Crystal  Symmetry  Case  Method  Remark  Result  experimental value
Ba2AuSb  Fm-3m  +4.5% biaxial strain in the (001) plane, other dimensions held  r2SCAN  -  calculated E_g^dir 1.243 eV  -
Na4Be4AsP3  I4mm  -  r2SCAN  -  cell volume per atom 16.1 Å^3/atom  -
In2TaNbO8  P2  +1.5% biaxial strain in the (010) plane  r2SCAN+D3(BJ)  -  static dielectric constant κ 19.1  -
BaLiCu2  R3m  -  SevenNet-l3i5 (machine-learned potential)  -  ΔE_f -0.07 eV/atom  -
MnNiPdSe6  P312  -  SCAN+rVV10  not the ground state  electronic density of states near the Fermi level (within about 0.2 eV) 0.292 states/eV per atom; spin polarisation of the electronic states near the Fermi level 39.16 %; largest atomic spin magnetic moment 3.254 μ_B  -
Th2N2Se  P-3m1  +2% uniaxial strain along [1-100]  PBEsol  -  static dielectric constant κ 21.7  -
TiNbAl2  Fm-3m  -  optB88-vdW  -  Fermi velocity averaged over the Fermi surface 3.418 10⁵ m/s  -
Ga2Si2O7  C2/m  -  r2SCAN  -  directionally averaged hole effective mass (harmonic mean) 1.622 m_e  -
PoO2  Fm-3m  -  HSE06  -  a-axis length 5.425 Å; ρ 10.03 g/cc; nearest-neighbor distance averaged over all atoms 2.349 Å; distance from polonium to the closest atom in its first coordination shell 2.349 Å; longest Po–neighbour distance in the first coordination sphere 2.349 Å  a = 5.637 Å (fluorite type), density = 8.9 g/cm³
TiPt2Al  Fm-3m  constrained to the TiCu2Al lattice  PBEsol  without LO-TO splitting  ω_max(Γ) 345 1/cm  -
antiperovskite Mg3NBi  -  at 20 gigapascals  LDA  -  cell volume per atom 14.1 Å^3/atom  -
half-Heusler TiPtGe  F-43m  -  GAM  -  cell volume per atom 18.1 Å^3/atom  -